Simulation summary

Task: estimate the harmonic transition-state theory on optB88-vdW//rev-vdW-DF2 result for H2O* → OH* + H* on Ru(0001) precovered with 9.8 CO/nm² (1.02 nm² cell) (remark: the same calculation in rev-vdW-DF2 missed its lab check on clean surfaces' barriers; any barrier to entering the layer is left out).
Answer: common logarithm of the reaction probability per surface collision from the gas phase at 300 °C, layer blocking not included -4.9

Q: What does harmonic transition-state theory on optB88-vdW//rev-vdW-DF2 give for the elementary step AlH3(N(CH3)3)(ads) → AlH2(N(CH3)3)(ads) + H(ads) on Mo(110) bearing a F precoverage of 10.7 nm⁻² (1.12 nm² cell) (remark: the same calculation in rev-vdW-DF2 missed its lab check on clean surfaces' barriers; the layer has a lower arrangement that the search missed; the layer rearranges into a higher form than its reference, and a lower one may exist; may be too fast, as any rise to the separated fragments isn't counted)?
A: The common logarithm of the reaction probability per surface collision from the gas phase at 300 °C, layer blocking not included is 0.0.

Q: What does harmonic transition-state theory on RPBE//rev-vdW-DF2 give for the reaction HI* → H* + I* on Rh(111) precovered with 1.3 hfac per nm² (1.57 nm² cell, hfac: hexafluoroacetylacetonate) (remark: any barrier to entering the layer is left out; the saddle is mainly another motion than the bond's breaking)?
A: The common logarithm of the reaction probability per surface collision from the gas phase at 300 °C, layer blocking not included is -1.8.

Q: What does harmonic transition-state theory on r2SCAN+rVV10//rev-vdW-DF2 give for CH3CH2I* → C2H5* + I* on Ir(111) precovered with 2.9 CH2CHCH2/nm² (1.03 nm² cell) (remark: the same calculation in rev-vdW-DF2 missed its lab check on clean surfaces' barriers; the program warned about an electronic state; the layer rearranges into a higher form than its reference, and a lower one may exist; any barrier to entering the layer is left out)?
A: The common logarithm of the reaction probability per surface collision from the gas phase at 300 °C, layer blocking not included is 0.0.